Computed values

r2SCAN+rVV10 predicts that Sb₁₃Te₈₇ glass has a material density of 5.696 g cm⁻³.
DFT (r2SCAN) predicts that LaYCo in Immm has a D_calc of 5.84 g cm⁻³.